Simulation summary

compound  symmetry  system  functional  remark  volume [Å³/atom]
LaLu5IrSe2  Amm2  -  PET-MAD-S 1.6 (machine-learned potential)  doubtful: it relaxed to a cell whose proportions differ from the given one's by over 8%  24.4
trigonal Pt2NiCuAl6  P3m1, No. 156  -  DFT (PBEsol)  -  15.0
hexagonal Y3RuSn3Ge2  P-62m, No. 189  uniaxially strained by +1.5% along [1-100]  r²SCAN+rVV10  -  22.1
trigonal Zr3S2Se2Te2  P-3m1, No. 164  (0001)-plane biaxial strain: +1%  BEEF-vdW  -  28.9